Relaxed structures from a DFT study of the gas-phase silylation SiH2I2 + SiH2Cl2 → SiH2ISiHCl2 + HI

They can include metastable forms and fragments. Learned potentials proposed many of the starting structures.

A free molecule (2 Cl, 3 H, 1 I and 2 Si atoms, singlet), relaxed in ωB97X-D3(BJ):
8
pbc="F F F"
Cl -0.203 2.541 -0.935
Si 0.574 0.656 -0.733
H 2.014 0.78 -0.432
Cl 0.373 -0.351 -2.5
Si -0.627 -0.491 0.88
H -0.586 0.199 2.191
H -2.027 -0.699 0.446
I 0.481 -2.635 1.082
